Computed values

Within TM, a neutral P vacancy (VP) in MnPdP (P4/nmm, No. 129) (24 atoms/cell) is found to have a density of states within about 0.4 eV of the Fermi level of 0.481 states/eV per atom, a spin polarisation near the Fermi level of -26.22 %, a net spin moment of the cell of 18.33 μB and a largest spin moment on one atom of 2.576 μB.
Within DFT-HSE06, the (0001) surface of Mg₄Zn₃ (P6₃/m, No. 176) (film 9.2 angstroms in thickness) is found to have a computed band gap of 0.0 eV.
The (101) surface of Zr2TiZn3 (P4/mmm) (12.2 Å film) was studied in DFT-r2SCAN, where its work function equals 3.9 eV.
Within r2SCAN+rVV10, MnTiF6 (Fm-3m) is found to have a largest spin moment on one atom of 4.391 μB.
The (112̄0) surface of RhCo₂Ni (P3m1, No. 156) (film 5.1 angstroms in thickness) was studied in DFT-PBEsol, where its surface energy equals 2.7 J/m².
TiBiAl2O6 (R3) was studied in DFT-r2SCAN, where its lattice constant a equals 5.189 Å and its lattice constant c equals 13.28 Å.
MgCd₃Ga₅ (Fmm2, No. 42) was studied in WC, where its density of states within about 0.4 eV of the Fermi level equals 0.378 states/eV per atom.
Within HISS, neutral B at an interstitial site (Bᵢ) in MgPd₇Sb₂As₂ (C2/m, No. 12) (48 atoms/cell) is found to have a density of states within about 0.4 eV of the Fermi level of 0.313 states/eV per atom.